1. ordered In₀.₅Ga₀.₅As [P3m1, #156], same cell size and shape as InGaP₂: GGA-PBEsol (remark: without LO-TO splitting) highest phonon wavenumber at q = 0 (without LO–TO splitting) 286 cm-1
2. HgZn2S2Se [R3m]: Stillinger-Weber (force field) (remark: without LO-TO splitting) highest phonon wavenumber at q = 0 (without LO–TO splitting) 451 cm-1
3. Co₃PtNi₄ [P4/mmm, #123]: MACE-MPA-0 (machine-learned potential) (remark: without LO-TO splitting) highest phonon wavenumber at q = 0 (without LO–TO splitting) 243 cm-1
4. MgCo₂In [P4/mmm, #123]: MACE-MPA-0 (machine-learned potential) (remark: without LO-TO splitting) highest phonon wavenumber at q = 0 (without LO–TO splitting) 287 cm-1
5. LiNbPtZn [F-43m]: PET-OMat-S (machine-learned potential) (remark: without LO-TO splitting) highest phonon wavenumber at q = 0 (without LO–TO splitting) 399 cm-1
6. RbNCO [R3m]: r²SCAN (remark: without LO-TO splitting) highest phonon wavenumber at q = 0 (without LO–TO splitting) 2221 cm-1
7. Ge2S3Se [Cm]: MACE-MPA-0+D3(BJ) (machine-learned potential) (remark: without LO-TO splitting) highest phonon wavenumber at q = 0 (without LO–TO splitting) 424 cm-1
8. Ta3MoSi2 [Fmm2]: PET-MAD-S 1.6 (machine-learned potential) (remark: without LO-TO splitting) highest phonon wavenumber at q = 0 (without LO–TO splitting) 416 cm-1
9. Rh₃Al₄ [R3̄m, #166]: SevenNet-l3i5 (machine-learned potential) (remark: without LO-TO splitting) highest phonon wavenumber at q = 0 (without LO–TO splitting) 329 cm-1
10. Mn3Co4Ga [P4/mmm]: MACE-MPA-0 (machine-learned potential) (remark: without LO-TO splitting) highest phonon wavenumber at q = 0 (without LO–TO splitting) 285 cm-1
11. Co3Ag4Cu5 [P3m1]: GGA-PBEsol (remark: without LO-TO splitting) highest phonon wavenumber at q = 0 (without LO–TO splitting) 305 cm-1
12. In₃GaBN₅ [R3m, #160]: PET-OMat-S (machine-learned potential) (remark: without LO-TO splitting) highest phonon wavenumber at q = 0 (without LO–TO splitting) 1114 cm-1
13. Cd₆Hg₂Se₅Te₃ [P3m1, #156]: PET-OMAD-S (machine-learned potential) (remark: without LO-TO splitting) highest phonon wavenumber at q = 0 (without LO–TO splitting) 186 cm-1
14. BaCdSbF [P4/nmm]: GGA-PBEsol (remark: without LO-TO splitting) highest phonon wavenumber at q = 0 (without LO–TO splitting) 224 cm-1
15. gadolinium orthogallate (GdGaO₃) [Pm3̄m, #221]: MACE-MPA-0 (machine-learned potential) (remark: without LO-TO splitting) highest phonon wavenumber at q = 0 (without LO–TO splitting) 683 cm-1
16. AsSeI [C2/m, #12]: rVV10 (remark: without LO-TO splitting) highest phonon wavenumber at q = 0 (without LO–TO splitting) 226 cm-1
17. ordered Mg₀.₂₅Zn₀.₇₅O [Cm, #8]: GGA-PBEsol (remark: without LO-TO splitting) highest phonon wavenumber at q = 0 (without LO–TO splitting) 547 cm-1
18. NbNiSi [P4/nmm, #129]: SevenNet-0 (machine-learned potential) (remark: without LO-TO splitting) highest phonon wavenumber at q = 0 (without LO–TO splitting) 379 cm-1
19. rock-salt TlCl [Fm-3m], +2% biaxial strain in the (110) plane: GAM (remark: without LO-TO splitting) highest phonon wavenumber at q = 0 (without LO–TO splitting) 65 cm-1 [measured: unstrained TlCl (Pm-3m): zone-centre TO phonon = 63 cm⁻¹ (infrared reflectivity oscillator fit)]
20. Sc₂Te₂Se [Immm, #71]: MACE-MPA-0 (machine-learned potential) (remark: without LO-TO splitting) highest phonon wavenumber at q = 0 (without LO–TO splitting) 214 cm-1
21. KMoOsO₆ [P312, #149]: PET-OMat-S (machine-learned potential) (remark: without LO-TO splitting) highest phonon wavenumber at q = 0 (without LO–TO splitting) 669 cm-1
22. AuCoS₂ [P2/c, #13]: GGA-PBEsol (remark: without LO-TO splitting) highest phonon wavenumber at q = 0 (without LO–TO splitting) 410 cm-1
23. Hg₃SeTe₂ [I4̄m2, #119]: r²SCAN (remark: without LO-TO splitting) highest phonon wavenumber at q = 0 (without LO–TO splitting) 147 cm-1
24. Ti₄N₂O₅ [I4cm, #108]: HSE (remark: without LO-TO splitting) highest phonon wavenumber at q = 0 (without LO–TO splitting) 801 cm-1
25. Hf3TiNi6 [Amm2]: PET-OMat-S (machine-learned potential) (remark: without LO-TO splitting) highest phonon wavenumber at q = 0 (without LO–TO splitting) 239 cm-1
26. Pd₂NiSn₄ [R3̄m, #166]: SevenNet-l3i5 (machine-learned potential) (remark: without LO-TO splitting) highest phonon wavenumber at q = 0 (without LO–TO splitting) 207 cm-1
27. Pt₂AuAl [P4/mmm, #123]: r²SCAN (remark: without LO-TO splitting) highest phonon wavenumber at q = 0 (without LO–TO splitting) 353 cm-1
28. SrBiPO₆ [P312, #149]: GGA-PBEsol (remark: without LO-TO splitting) highest phonon wavenumber at q = 0 (without LO–TO splitting) 698 cm-1
29. MgSbTe₂Br [C2/m, #12]: PET-OMAD-S (machine-learned potential) (remark: without LO-TO splitting) highest phonon wavenumber at q = 0 (without LO–TO splitting) 250 cm-1
30. La₄In₃ [R3̄, #148]: PET-MAD-S 1.6 (machine-learned potential) (remark: without LO-TO splitting) highest phonon wavenumber at q = 0 (without LO–TO splitting) 117 cm-1
31. BeMg2Zn2SeTe4 [Cm]: PET-OMat-S+D3(BJ) (machine-learned potential) (remark: without LO-TO splitting) highest phonon wavenumber at q = 0 (without LO–TO splitting) 475 cm-1
32. AgCu₃Zn₄ [P4/mmm, #123]: GGA-PBEsol (remark: without LO-TO splitting) highest phonon wavenumber at q = 0 (without LO–TO splitting) 219 cm-1